Computed values

crystal, space group, system, functional, remark, result, expt.
VWSe2Te2, -, nanosheet, PW91, doubtful, work function 4.66 eV, -
spinel CdIn2Se4, Fd-3m, -, MACE-MPA-0 (machine-learned potential), -, mean atomic volume 27.6 A^3/atom, -
InGaAl2N4, Cm, "+2.4% uniaxial strain along [010], other dimensions held", DFT-PBEsol, -, nearest-neighbor distance averaged over all atoms 1.941 Å; d_min(Ga–first shell) 1.933 Å; largest Ga–ligand distance in the first coordination shell 2.021 Å, -
scandium tantalate (ScTaO4), P-4m2, -, DFT-PBE, -, hole effective mass m_h* harmonically averaged over directions 1.305 m_0, -
ordered AlTe0.5Se0.5, P63mc, -, rev-vdW-DF2, -, elastic constant C13 9.06 GPa; elastic constant C33 33.00 GPa; elastic constant C44 7.87 GPa; Voigt-Reuss-Hill Poisson ratio ν_VRH 0.252, -
ordered Ge0.625Sn0.375, P3m1, uniaxially strained by -2.4% along [0001], PET-OMat-S (machine-learned potential), -, strain energy E_s 5.051 meV/atom; tension-positive uniaxial stress -2.350 GPa, -
SrCaO2, R-3m, -, DFT-PBE, -, calculated minimum direct band gap 3.640 eV, -
ordered GeSe0.25S0.25Te0.5, P2/m, -, DFT-PBEsol, -, mean atomic volume 22.9 A^3/atom, -
YI3, -, "sheet, on the lattice of SbI3", DFT (LDA), -, m_e* 0.71 m_0, -
InGaN2, Pmc21, -, PET-OMat-S (machine-learned potential), -, formation enthalpy -0.21 eV/atom, -
SnBiSbTe4, R3m, -, DFT (LDA), -, electronic density of states near the Fermi level (within about 0.2 eV) 0.231 states/eV per atom, -
SnZrHf2O8, P1, uniaxially strained by +1.6% along [001], PET-OMat-S (machine-learned potential), -, strain energy E_s 1.888 meV/atom; tension-positive uniaxial stress 3.060 GPa, -
ordered Ge0.75Si0.25O2, C2, -, GLLB-SC, -, calculated minimum direct band gap 6.572 eV, -
Sn3N4, P31c, -, HSE06@PBE, -, calculated minimum direct band gap 1.458 eV, "Sn3N4 (γ, spinel, Fd-3m): band gap = 1.6 eV (direct, approximate)"
Al2GaPAs2, P3m1, uniaxially strained by -0.75% along [0001], DFT-PBE, -, average Poisson strain 0.145 %, -
TaV2CN2, Amm2, -1.6% biaxial strain in the (001) plane, DFT-PBE, -, calculated E_gap 0.00 eV, -
corundum-type gallium oxide, -, -, DFT-PBEsol, -, formation enthalpy -1.96 eV/atom, Ga2O3 (C2/m): formation enthalpy = -1089.8 kJ/mol (298 K)
ordered Cd0.5Zn0.5O, P3m1, -0.5% (0001) biaxial strain, PBE+D3(BJ), -, strain energy E_s 0.439 meV/atom; mean biaxial stress (tension positive) -0.667 GPa, -
Cs2AuBiBr6, P4/mmm, at 3 GPa, DFT-r2SCAN, -, calculated E_gap 0.00 eV, -
ordered Ge0.25Si0.75O2, P321, -2% (0001) biaxial strain, HSE06@PBE, -, calculated E_gap 6.48 eV, -
Hf4ZrCN4, R3m, +1% biaxial strain in the (0001) plane, PET-MAD-S 1.6 (machine-learned potential), -, mean atomic volume 12.1 A^3/atom, -
SnAu2InAg, P3m1, +2.4% (10-10) biaxial strain, DFT-PBE, -, calculated E_gap 0.00 eV, -
NiPt2Fe, P4/mmm, +2% (110) biaxial strain, MACE-MPA-0 (machine-learned potential), -, mean atomic volume 14.1 A^3/atom, -
CrHfCN, P3m1, -, DFT-PBE, -, electronic density of states near the Fermi level (within about 0.2 eV) 0.423 states/eV per atom; mean Fermi velocity ⟨v_F⟩ 3.019 10⁵ m/s, -